Calculated properties

TiN(111), with a full layer of O in the places of the next N, after adsorbing 6.5 Cl per nm², reaction HCl(g) → Cl(surface) + 1/2 H2(g), 0.93 nm² cell
functional: r2SCAN+rVV10
remark: not checked against measurements; a rebuilt layer, which a real surface needn't reach
mean reaction energy between zero coverage and this coverage: -0.75 eV